one more H atom on NiAl(110) with Al/Ni termination and 10.7 H per nm² already adsorbed, in-plane cell area 0.94 nm² | rev-vdW-DF2 | nearest surface Ni distance from adsorbate H: 1.61 Å | nearest surface Al distance from adsorbate H: 1.94 Å